Simulation summary

(1 1 4) BaMgI4 surface (space group I4_1/a, tetragonal) / r²SCAN+rVV10 / surface energy: 0.3 J/m²